Computed values

Task: estimate the HSE (32% exact exchange) result for selenium in −1%-strained Al$_{39}$Ga$_9$N$_{48}$.
Answer: excess energy over the unstrained binary constituents 21 meV per cation

Task: estimate the HSE (25% exact exchange, 33% in cubic BN) defect energies in mass action result for B-doped diamond (C) with a dopant concentration of 10^20.35 cm⁻³, annealed at 700 °C after growth at 1700 °C and a hydrogen pressure of 10^−1 bar (remark: hydrogen from H2 or its compound with the anion, whichever gives it the lower chemical potential; an upper limit).
Answer: log10(compensating charge concentration [cm^-3]) 12